First-principles data

Compound & Symmetry & Case & Functional & Resistivity–mean free path product for transport along a, constant-λ approximation [×10⁻¹⁶ Ω m²] & Resistivity–mean free path product for transport along c, constant-λ approximation [×10⁻¹⁶ Ω m²] & Resistivity scaling figure of merit ρλ (constant-λ approximation, from orientation-averaged σ) [×10⁻¹⁶ Ω m²] \\
\hline
In5CoY & P4/mmm & structure optimized with r2SCAN & PBEsol & 16.3 & 25.5 & 18.5 \\